Computed values

Q: What does HSE06 give for CaRuO4F (No. 12)?
A: The V/N is 17.3 Å³ per atom.

Q: What does vdW-DF2 give for LaSc3 (No. 187)?
A: The V/N is 28.7 Å³ per atom.

Task: estimate the PBEsol result for YAu2Ge2 (I4/mmm) (on the lattice of YPd2Ge2) (remark: without LO-TO splitting).
Answer: highest-frequency Γ mode without LO–TO splitting 345 cm⁻¹

Q: What does r2SCAN give for OsPdBi (No. 216)?
A: The crystal density is 13.84 g/cm^3, the mean nearest-neighbor separation is 2.701 Å, the a-axis length is 6.237 Å and the ⟨d⟩ from the Bi site to its 8 NNs is 2.701 Å.

Task: estimate the r2SCAN result for In2PBi (No. 156).
Answer: formation energy per atom -0.13 eV/atom

Task: estimate the rVV10 result for HfW2O8 (hafnium tungstate) (No. 164) (-0.8% biaxial strain parallel to (0001)) (remark: doubtful: it relaxed to a cell whose proportions differ from the given one's by over 8%).
Answer: V/N 16.2 Å³ per atom

Q: What does r2SCAN give for NiPtSn2 (No. 164) (remark: without LO-TO splitting)?
A: The highest-frequency Γ mode without LO–TO splitting is 237 cm⁻¹.

Task: estimate the GFN1-xTB (tight binding) result for In2Ga2As3Sb (No. 156) (-0.5% biaxial strain parallel to (0001)).
Answer: V/N 26.4 Å³ per atom

Task: estimate the HSE06 result for Hg2Zn4S5Se (No. 160).
Answer: formation energy per atom -0.70 eV/atom

Q: What does HSE06 give for NbTiZnIn (P4mm)?
A: The elastic constant C13 is 84.28 GPa, the elastic constant C33 is 192.0 GPa, the elastic constant C44 is 97.81 GPa, the Hill-averaged Poisson ratio is 0.280, the polycrystalline longitudinal sound velocity is 5.310 km/s and the isotropic aggregate VS is 2.936 km/s.

Q: What does SevenNet-0 (machine-learned potential) give for Ag4CuIn (P3m1)?
A: The bulk modulus B0 is 81 GPa.

Q: What does SevenNet-0 (machine-learned potential) give for YZrPb (P4/nmm)?
A: The bulk modulus B0 is 71 GPa.

Task: estimate the r2SCAN result for Mg3MoP4 (Pmn21).
Answer: V/N 23.7 Å³ per atom

Q: What does r2SCAN give for Y2CuAgSe4 (No. 8)?
A: The average distance between Cu and its 4 nearest neighbours is 2.539 Å and the average distance between Ag and its 4 nearest neighbours is 2.617 Å.

Q: What does r2SCAN give for CdHgZn2Te4 (No. 115)?
A: The minimum optical phonon frequency ω_min at the Γ point (imaginary modes negative) is 26.07 cm⁻¹.

Task: estimate the GAM result for CsLiI2 (No. 129) (ε_[001] = -1.5%, uniaxial).
Answer: calculated band gap 3.23 eV

Q: What does r2SCAN give for InS (indium monosulfide) (No. 58) (+1% biaxial strain parallel to (001))?
A: The minimum optical phonon frequency ω_min at the Γ point (imaginary modes negative) is 42.65 cm⁻¹, the mean clamped-ion dielectric constant is 7.754 and the mean long-wavelength refractive index is 2.785.

Task: estimate the PBEsol result for Y2ScInN4 (No. 65).
Answer: calculated band gap 0.76 eV

Task: estimate the MACE-MPA-0 (machine-learned potential) result for CoGeSi (F-43m).
Answer: V/N 14.0 Å³ per atom

Q: What does r2SCAN give for K2Au2Se3S (Amm2)?
A: The conduction-band effective mass is 0.66 m_e.

Q: What does PET-OMat-S (machine-learned potential) give for AgNiZn2 (No. 123)?
A: The minimum optical phonon frequency ω_min at the Γ point (imaginary modes negative) is 108.9 cm⁻¹.

Q: What does HSE06 give for LuNbO4 (lutetium niobate) (No. 13)?
A: The calculated band gap is 4.97 eV.

Q: What does HSE06 give for HgMg2S2Te (No. 156)?
A: The calculated band gap is 0.33 eV.

Q: What does r2SCAN give for Mo2PtB2 (No. 71)?
A: The crystal density is 11.84 g/cm^3, the mean nearest-neighbor separation is 2.076 Å, the a-axis length is 3.246 Å, the b lattice parameter is 4.760 Å, the unit cell dimension c is 7.416 Å and the ⟨d⟩ from the Pt site to its 4 NNs is 2.212 Å.

Task: estimate the LDA result for Mg4PAsI2 (No. 10).
Answer: V/N 23.1 Å³ per atom

Q: What does HSE06 give for CsRbLiRhBr6 (No. 156) (+3% biaxial strain parallel to (11-20), zero out-of-plane strain)?
A: The calculated Eg (direct) is 2.956 eV.

Q: What does r2SCAN give for GaAl2BN4 (No. 121) (-3% biaxial strain parallel to (001))?
A: The εzz (z normal to the (001) plane) is 2.752 %.

Task: estimate the PBEsol result for MgHfIrIn (No. 216).
Answer: directional harmonic mean hole mass ⟨1/mh*⟩⁻¹ 0.552 m_e, Voigt–Reuss–Hill shear modulus 52.21 GPa, Young's modulus (Voigt–Reuss–Hill average) 140.2 GPa, elastic constant C11 172.0 GPa and elastic constant C12 135.8 GPa

Task: estimate the r²SCAN+SOC result for HfZrCu2 (P4mm).
Answer: formation energy per atom -0.15 eV/atom

Q: What does r2SCAN give for ZrTi3Si4 (No. 8)?
A: The a-axis length is 7.182 Å, the b lattice parameter is 7.280 Å, the unit cell dimension c is 5.088 Å, the crystal density is 4.633 g/cm^3, the mean nearest-neighbor separation is 2.492 Å and the conventional-cell β is 110.7 deg.

Q: What does PBEsol give for Mo2CrMn3 (No. 166)?
A: The calculated band gap is 0.00 eV.

Q: What does PBEsol give for SrCa5S2Se4 (No. 12) (remark: doubtful)?
A: The conduction-band effective mass is 0.39 m_e.